Calculated properties

| compound | symmetry | functional | volume [Å³ per atom] |
|---|---|---|---|
| LiTiO(AsO4) | Aem2 | DFT-r2SCAN | 12 |
| Ca(OH)Cl | P63mc, #186 | r2SCAN+rVV10 | 16 |
| YGaCl | P-3m1, #164 | r2SCAN+rVV10 | 24 |
| Be3Ti5Ta2N9 | R3m, #160 | DFT-r2SCAN | 9 |